Computed values

formula, symmetry, case, functional, result
CaCuSF, P4/nmm, -, "PBEsol, with HSE06's band energies", "acoustic phonon contribution to electron resistivity (to the nearest 5%) 0.00 %; electron momentum relaxation time 18 fs; best-axis electron mobility from a full-matrix-element calculation 91 cm²/(V s); n-type Seebeck coefficient magnitude predicted by that model for 10¹⁸ carriers/cm³ 320 μV K⁻¹; conduction-band density-of-states mass from the HSE06 band structure 0.37 mₑ; electron mobility perpendicular to the c axis in a tetragonal, trigonal or hexagonal crystal 91 cm²/(V s)"
Cd4OS3, "P-43m, #215", -, "PBEsol, with HSE06's band energies", acoustic phonon contribution to electron resistivity (to the nearest 5%) 5 %; electron momentum relaxation time 64 fs; best-axis electron mobility from a full-matrix-element calculation 660 cm²/(V s); n-type Seebeck coefficient magnitude predicted by that model for 10¹⁸ carriers/cm³ 220 μV K⁻¹; conduction-band density-of-states mass from the HSE06 band structure 0.16 mₑ; percentage of hole resistivity due to acoustic phonon scattering (rounded to the nearest 5%) 15 %
1T-SnSe2, "P-3m1, #164", -, "PBEsol, with HSE06's band energies", acoustic phonon contribution to electron resistivity (to the nearest 5%) 10 %; electron momentum relaxation time 18 fs; best-axis electron mobility from a full-matrix-element calculation 99 cm²/(V s); n-type Seebeck coefficient magnitude predicted by that model for 10¹⁸ carriers/cm³ 470 μV K⁻¹; conduction-band density-of-states mass from the HSE06 band structure 1.28 mₑ; electron mobility μ_e parallel to the basal plane 99 cm²/(V s)
Bi2OS2, "P4/nmm, #129", -, "PBEsol, with HSE06's band energies", acoustic phonon contribution to electron resistivity (to the nearest 5%) 5 %; electron momentum relaxation time 28 fs; best-axis electron mobility from a full-matrix-element calculation 450 cm²/(V s); n-type Seebeck coefficient magnitude predicted by that model for 10¹⁸ carriers/cm³ 430 μV K⁻¹; conduction-band density-of-states mass from the HSE06 band structure 1.10 mₑ; electron mobility μ_e parallel to the basal plane 450 cm²/(V s)
chalcopyrite ZnSiAs2, "I-42d, #122", -, "PBEsol, with HSE06's band energies", "acoustic phonon contribution to electron resistivity (to the nearest 5%) 15 %; electron momentum relaxation time 94 fs; best-axis electron mobility from a full-matrix-element calculation 570 cm²/(V s); n-type Seebeck coefficient magnitude predicted by that model for 10¹⁸ carriers/cm³ 390 μV K⁻¹; conduction-band density-of-states mass from the HSE06 band structure 0.53 mₑ; electron mobility perpendicular to the c axis in a tetragonal, trigonal or hexagonal crystal 570 cm²/(V s)"
SnGe2O6, "P42/mnm, #136", carriers: electrons, "PBEsol, with HSE06's band energies", acoustic phonon contribution to electron resistivity (to the nearest 5%) 5 %; conduction-band density-of-states mass from the HSE06 band structure 0.25 mₑ
sulvanite-type Cu3TaTe4, -, -, "PBEsol, with HSE06's band energies", acoustic phonon contribution to electron resistivity (to the nearest 5%) 5 %; electron momentum relaxation time 49 fs; best-axis electron mobility from a full-matrix-element calculation 58 cm²/(V s); n-type Seebeck coefficient magnitude predicted by that model for 10¹⁸ carriers/cm³ 580 μV K⁻¹; conduction-band density-of-states mass from the HSE06 band structure 3.08 mₑ; n-type weighted mobility μ_n(m_d*/m_0)^(3/2) 310 cm²/(V s)
ZnGa2GeN4, "I-42m, #121", -, "PBEsol, with HSE06's band energies", "acoustic phonon contribution to electron resistivity (to the nearest 5%) 5 %; electron momentum relaxation time 190 fs; best-axis electron mobility from a full-matrix-element calculation 1600 cm²/(V s); n-type Seebeck coefficient magnitude predicted by that model for 10¹⁸ carriers/cm³ 240 μV K⁻¹; conduction-band density-of-states mass from the HSE06 band structure 0.20 mₑ; electron mobility perpendicular to the c axis in a tetragonal, trigonal or hexagonal crystal 1600 cm²/(V s)"